Q: What does GFN1-xTB (tight binding) give for ordered Sn₀.₂₅Si₀.₂₅Ge₀.₅ in R3m, No. 160 (biaxially strained by -2% in the (0001) plane)?
A: The energy difference ΔE with respect to the unstrained lattice is 8.178 meV atom⁻¹ and the average in-plane stress (tensile positive) is -2.470 GPa.

Task: estimate the DFT-r2SCAN result for Cs₂AgSbBr₆ double perovskite (biaxially strained by -3% in the (001) plane).
Answer: energy difference ΔE with respect to the unstrained lattice 11.36 meV atom⁻¹ and average in-plane stress (tensile positive) -1.843 GPa

Task: estimate the DFT-PBE result for CsY2CAs in P4mm (-0.5% biaxial strain in the (001) plane).
Answer: energy difference ΔE with respect to the unstrained lattice 0.679 meV atom⁻¹ and average in-plane stress (tensile positive) -0.480 GPa

Task: estimate the PET-OMAD-S (machine-learned potential) result for HfSn3Se8 in I-42m (+1.5% biaxial strain in the (001) plane).
Answer: energy difference ΔE with respect to the unstrained lattice 3.630 meV atom⁻¹ and average in-plane stress (tensile positive) 1.538 GPa

Task: estimate the MACE-MPA-0 (machine-learned potential) result for Mo₅Cr₂ in Fmmm, No. 69 (biaxially strained by -1% in the (001) plane).
Answer: energy difference ΔE with respect to the unstrained lattice 4.430 meV atom⁻¹ and average in-plane stress (tensile positive) -4.935 GPa

Q: What does DFT-PBEsol give for GaSb ([001] axis strained by +1.6%, remaining dimensions unchanged)?
A: The energy difference ΔE with respect to the unstrained lattice is 1.457 meV atom⁻¹ and the uniaxial tensile stress (negative in compression) is 1.204 GPa.

Task: estimate the PET-OMAD-S (machine-learned potential) result for ordered Sc₀.₅In₀.₅N in R3̄m, No. 166 (biaxially strained by +1% in the (0001) plane).
Answer: energy difference ΔE with respect to the unstrained lattice 2.982 meV atom⁻¹ and average in-plane stress (tensile positive) 3.976 GPa

Task: estimate the MACE-MPA-0 (machine-learned potential) result for FeNiB in Fmmm, No. 69 ((010) biaxial strain, ε∥ = -3%, ε⊥ = 0).
Answer: energy difference ΔE with respect to the unstrained lattice 28.27 meV atom⁻¹ and average in-plane stress (tensile positive) -18.21 GPa

Task: estimate the PET-MAD-S 1.6 (machine-learned potential) result for TiTaNb₂Co₄ in Amm2, No. 38 (uniaxially strained by +0.8% along [001]).
Answer: energy difference ΔE with respect to the unstrained lattice 0.491 meV atom⁻¹ and uniaxial tensile stress (negative in compression) 1.423 GPa

Task: estimate the DFT-PBEsol result for LaYO₃ in P3̄m1, No. 164 (biaxially strained by +0.5% in the (101̄0) plane).
Answer: energy difference ΔE with respect to the unstrained lattice 0.244 meV atom⁻¹ and average in-plane stress (tensile positive) 0.511 GPa

Q: What does DFT-PBEsol give for ordered BaZr₀.₅Ti₀.₅S₃ in P3̄m1, No. 164 (biaxially strained by -3.6% in the (112̄0) plane)?
A: The energy difference ΔE with respect to the unstrained lattice is 19.52 meV atom⁻¹ and the average in-plane stress (tensile positive) is -3.740 GPa.

Q: What does DFT-PBEsol give for GaN ((112̄0) biaxial strain, ε∥ = +3%, ε⊥ = 0)?
A: The energy difference ΔE with respect to the unstrained lattice is 25.19 meV atom⁻¹.

Q: What does SevenNet-0+D3(BJ) (machine-learned potential) give for MgSn₅O₆ in P4mm, No. 99 (biaxially strained by -0.8% in the (001) plane)?
A: The energy difference ΔE with respect to the unstrained lattice is 1.064 meV atom⁻¹ and the average in-plane stress (tensile positive) is -1.232 GPa.

Q: What does GFN1-xTB (tight binding) give for ordered W₀.₂₅Mo₀.₇₅S₁.₅Se₀.₅ in Pmm2, No. 25 ([100]–[001] shear strain: +2.4%) (remark: doubtful: it relaxed to a cell whose proportions differ from the given one's by over 8%)?
A: The energy difference ΔE with respect to the unstrained lattice is 1.963 meV atom⁻¹ and the τ is 1.450 GPa.

Task: estimate the DFT-r2SCAN result for Ga3PSb2 in Imm2 (-3.6% biaxial strain in the (010) plane).
Answer: energy difference ΔE with respect to the unstrained lattice 30.31 meV atom⁻¹ and average in-plane stress (tensile positive) -5.349 GPa

Task: estimate the PET-OMat-S (machine-learned potential) result for ordered Hf₀.₅Zr₀.₅SiO₄ in I4̄m2, No. 119 (biaxially strained by -3% in the (110) plane).
Answer: energy difference ΔE with respect to the unstrained lattice 20.78 meV atom⁻¹ and average in-plane stress (tensile positive) -10.18 GPa